Simulation summary

Calculations on a neutral Ge atom on Ga's site in adsorbate-free GaAs(111)A in its (2×2) phase (1.66 nm² slab cell) with RPBE//r2SCAN+rVV10 (remark: r2SCAN+rVV10 missed its lab check) yield a segregation energy from the fifth atomic layer to the top atomic layer (negative if favourable) of -0.43 eV and a segregation energy from the fifth atomic layer to the third atomic layer (negative if favourable) of -0.12 eV.